First-principles data

## CaLuSi2 in Amm2, #38
HSE06 results
calculated electronic band gap: 0.0 eV

## FePd2Se2 in Ibam, -1.6% uniaxial strain along [010]
r2SCAN results
remark: doubtful
strain energy: 0.799 meV/atom
applied uniaxial stress (σ > 0 for tension): -0.927 GPa